Computed values

(1 0 0)-oriented Ga2AlP3 surface in C2, 11.6 Å thick film by GGA-PBEsol => ionization potential 5.43 eV
Ta2Nb2Ir in Fmmm by DFT-LDA => density of states within about 0.4 eV of the Fermi level 0.684 states/eV per atom
Li2ZnSi in F-43m by GGA-PBEsol => shear modulus (Hill average) 54.87 GPa, Young's modulus (Hill average) 126.9 GPa, elastic constant C11 104.6 GPa, elastic constant C12 40.00 GPa, elastic constant C44 78.24 GPa
Zr2Ti2NbN5 in R3m, neutral Nb antisite on the Zr site (NbZr) (site 1 of 2), 40-site supercell by r2SCAN meta-GGA => mean outward shift of the defect site's first shell of neighbours 0.005 Å
Mo3RuCN in C2 by SevenNet-l3i5 (machine-learned potential) => volume 12.3 Å³ per atom
UHg2 in P6/mmm, (10-10) surface, 8.8 Å film by GGA-PBEsol => mean distance to the nearest neighbour 2.950 Å, distance between the film's outermost nuclei 7.544 Å, shortest distance between two atoms 2.950 Å
(0 1 0)-oriented YTaN2O surface in Pmc21, 18.4 Å thick film by DFT-LDA (remark: doubtful: it includes the strain energy of another functional's geometry) => surface energy 1.07 J/m²
LiBa3Nb2O9 in P-3m1, neutral Ba vacancy (site 1 of 2), 45-atom cell by HSE06 hybrid DFT => density of states within about 0.4 eV of the Fermi level 0.521 states/eV per atom
Sn3Br2I4 in P-3m1, neutral I-site vacancy (VI) (site 2 of 2), 36-site supercell by r2SCAN+rVV10 => net spin moment of the cell 1 μB, largest spin moment on one atom 0.123 μB
ZrAgAl in P-62m by PET-OMAD-S (machine-learned potential) (remark: without LO-TO splitting) => highest zone-center phonon frequency 312 cm⁻¹
(11-20)-oriented InGa3AsSb3 surface in R3m, 6.5 Å thick film by HSE06 hybrid DFT => ionization potential 5.08 eV
CoPtNi2 in I4/mmm, Co-site Cu (CuCo), 1 in every 8 substituted by r2SCAN meta-GGA => lattice constant a 3.633 Å, lattice constant c 7.259 Å, mean distance from the doped site to its 12 nearest neighbours 2.585 Å, change in volume per atom 0.207 %
Ta2Se in P4/nmm by SCAN+rVV10 => density of states within about 0.4 eV of the Fermi level 0.547 states/eV per atom
SrPb4S5 in Immm by PET-OMat-S (machine-learned potential) => elastic Debye temperature 224.5 K
HfSnPtSe6 in R3, nanosheet, 1 monolayer by HISS => mean electron effective mass 0.95 electron masses
Ag2CuAl in P2/m, neutral C at an interstitial site (C_i), relative to the pure elements, supercell of 32 atoms by DFT-LDA (remark: doubtful: it includes the strain energy of another functional's geometry) => formation energy 2.28 eV
Mg2Cd2S3Se in Pmmm by HSE06 hybrid DFT => calculated band gap 0.87 eV
In4AlGaTe2Se4 in Cm by HSE06+D3 => mean distance from Ga to its 4 nearest neighbours 2.581 Å, mean distance from Al to its 4 nearest neighbours 2.651 Å
Pd2Au2AgCu2 in C2/m by PET-OMat-S (machine-learned potential) => formation energy -0.10 eV per atom
CdZn4SeTe4 in Imm2 by rev-vdW-DF2 (remark: doubtful: it includes the strain energy of another functional's geometry) => formation energy -0.47 eV per atom
osmium tetrachloride in Cmmm, neutral Cl-site vacancy (VCl) (2-fold site), supercell size: 30 atoms, chemical potential limit: Os-rich by rVV10 => formation energy 2.29 eV
ScBiGa4Al2N8 in Pm by HSE06 hybrid DFT => density 5.852 g/cm³, mean distance to the nearest neighbour 1.956 Å, lattice constant a 5.563 Å, lattice constant b 6.583 Å, lattice constant c 5.735 Å, β of the conventional cell 109.2 °
pentaniobium trisilicide in Fmmm, Si-site Ge (GeSi) (9-fold site), 1 in every 12 substituted by r2SCAN+SOC (remark: doubtful: it includes the strain energy of another functional's geometry) => substitution energy 0.62 eV
CoNiCu5 in C2/c by MACE-MPA-0 (machine-learned potential) => volume 11.7 Å³ per atom